| Formula | Space group | Case | Method | Remark | q_min (most negative stable charge) [e] |
|---|---|---|---|---|---|
| monoclinic hafnium oxide | P2_1/c | Ba–C complex (Ba_Hf–C_O) | HSE06 | shallow levels aren't counted | -4 |